Calculated properties

compound & space group & functional & compression modulus [GPa] \\
\hline
Zr2PdCu & P4/mmm & HSE06 & 135 \\
MgMn$_3$SeTe$_3$ & C2, monoclinic & PET-OMat-S (machine-learned potential) & 39 \\
Ru$_2$SiP & P4/mmm, tetragonal & PBEsol & 271 \\
HfSe2Br2 & C2/m & PET-OMAD-S+D3(BJ) (machine-learned potential) & 30 \\